First-principles data

Ta2NbAsO10 (space group Cm); PET-OMat-S (machine-learned potential); bulk modulus B_0: 134 GPa